Simulation summary

HSE predicts that the neutral point defect C$_{\mathrm{i}}$ in AlPtW (space group I$\bar{4}$m2) (24-atom cell, chemical potentials of the pure elements) (remark: doubtful: it includes the strain energy of another functional's geometry) has a formation energy E$_f$ of 1.45 eV. HSE predicts that the neutral point defect N$_{\mathrm{i}}$ in GaN$_8$Sc$_5$Y$_2$ (space group C222) (32-atom cell, chemical potentials of the pure elements) (remark: doubtful: it includes the strain energy of another functional's geometry) has a formation energy E$_f$ of 1.79 eV.